Simulation summary

At the LAK on r2SCAN geometries level, a Zn atom (bonded to 4 O; 3.10 Å from the defect) at interstitial H (charge +1; as a hydroxyl; nearest metals Ga at 2.4 Å, Zn at 2.5 Å, Ga at 2.6 Å, Zn at 3.1 Å and Zn at 3.1 Å) in a-Ga-Zn-O (cation ratio Ga:Zn = 1:1) (remark: such values missed their lab check; a learned potential made the glass; includes a lasting rearrangement of the glass) shows a ⁶⁷Zn quadrupole coupling C_Q (eQV_zz/h) of 31.0 MHz.
At the HSE06 on r2SCAN geometries level, a Zn atom (bonded to 4 O; 2.91 Å from the defect) at interstitial H (charge -1; as a hydroxyl; nearest metals Zn at 2.6 Å, In at 2.8 Å, Ga at 2.8 Å, In at 2.8 Å and Zn at 2.9 Å) in amorphous In-Ga-Zn oxide (In:Ga:Zn = 3:1:2) (remark: such values missed their lab check; a learned potential made the glass; it may ionize in a larger cell; metals trap two of the electrons, and in HSE06 such forms are almost never as stable as charge +1) shows a ⁶⁷Zn quadrupole coupling C_Q (eQV_zz/h) of -15.6 MHz.
According to r2SCAN, a Zn atom (with a share of the trapped electrons; neighbours O at 1.92, 1.92 and 2.33 Å; nearest metal Zn at 2.45 Å; 4.58 Å from the defect) at interstitial H (charge -1; as a hydroxyl; nearest metals Zn at 2.4 Å, Ga at 2.4 Å, Zn at 2.5 Å, Zn at 2.6 Å and Ga at 2.6 Å) in amorphous InGaZnO_x (In/Ga/Zn molar ratio 1/3/6) (remark: such values missed their lab check; a learned potential made the glass; metals trap two of the electrons, and in HSE06 such forms are almost never as stable as charge +1; includes a lasting rearrangement of the glass) has a ⁶⁷Zn quadrupole coupling C_Q (eQV_zz/h) of 33.0 MHz and a quadrupolar asymmetry of 0.53.
At the HSE06 on r2SCAN geometries level, a Zn atom (bonded to 4 O; 3.97 Å from the defect) at interstitial H (charge +1; as a hydroxyl; nearest metals Zn at 2.5 Å, In at 2.6 Å, In at 2.6 Å, Zn at 2.7 Å and In at 2.8 Å) in amorphous In-Zn oxide (In:Zn = 2:1) (remark: such values missed their lab check; a learned potential made the glass) shows a ⁶⁷Zn quadrupole coupling C_Q (eQV_zz/h) of 18.8 MHz.